With r2SCAN, we obtain for a neutral Na vacancy in NaIO3 in Pnma (40-atom cell) a total spin magnetic moment of the cell of 1 μB and a maximum local spin moment of 0.447 μB. With HLE16, we obtain for the V_{Tl}⁰ defect (5-fold site) in triclinic Tl2Se2O5 in P1 (27-atom cell) a total spin magnetic moment of the cell of 0.999 μB and a maximum local spin moment of 0.365 μB. With r2SCAN, we obtain for the Zr_{Ni} defect in spinel nickel orthogermanate (1 in 8) (remark: doubtful: the moment doesn't fit the electron count, so bands are partly filled on this k-mesh) a total spin magnetic moment of the cell of 12.29 μB and a maximum local spin moment of 1.646 μB. Calculations on Cd substituting for Al in YAlO3 in Pnma (1 in 8) with r2SCAN+rVV10 yield a total spin magnetic moment of the cell of 1 μB and a maximum local spin moment of 0.181 μB. Calculations on a neutral P interstitial in BPSe4 in I-4 (30-atom cell) with PBEsol (remark: doubtful) yield a total spin magnetic moment of the cell of 0.327 μB and a maximum local spin moment of 0.056 μB. Calculations on the Cd_{Tl} defect (site 1 of 2) in rhombohedral RbLaTl2I6 in R3 (1 in 6) with PBEsol+D3(BJ) yield a total spin magnetic moment of the cell of 1 μB and a maximum local spin moment of 0.468 μB. With SOGGA, we obtain for the Fr_{i}⁰ defect in rhombohedral Fr2HCl in R-3m (28-atom cell) (remark: doubtful: the moment doesn't fit the electron count, so bands are partly filled on this k-mesh) a total spin magnetic moment of the cell of 0.750 μB and a maximum local spin moment of 0.024 μB. With r2SCAN, we obtain for the Co_{Li} defect in rhombohedral LiMgH3 in R-3 (1 in 8) a total spin magnetic moment of the cell of 2 μB and a maximum local spin moment of 1.732 μB.